DFT results

HfN in Fm-3m by PBEsol on rescaled r²SCAN geometries (remark: not checked against measurements) => bulk Sharvin conductance per unit area in the [011] direction at 300 K 1.17 ×10¹⁵ S/m²
Nb3Al in No. 223 by DFT (r2SCAN) (remark: not checked against measurements) => bulk Sharvin conductance per unit area in the [010] direction at 300 K 0.964 ×10¹⁵ S/m²